First-principles data

Task: estimate the MACE-MPA-0 (machine-learned potential) result for monoclinic Ni2CuAl3 (Pm).
Answer: G_VRH 52.46 GPa and Hill Young's modulus E_H 138.6 GPa